Simulation summary

When ZrPtSe2Te2 in Pm is calculated with PET-OMat-S (machine-learned potential) (remark: doubtful: it includes the strain energy of another functional's geometry), the energy of formation is -0.7 eV/atom.
We ran DFT-PBEsol on Cr substituting for Mn in MnS in Fm-3m (12.5% Cr) (remark: not the ground state) and found that its density of states within about 0.4 eV of the Fermi level is 0.607 states/eV per atom, its spin polarisation near the Fermi level is -19.65 %, its net spin moment of the cell is 32.35 μB and its largest spin moment on one atom is 3.897 μB.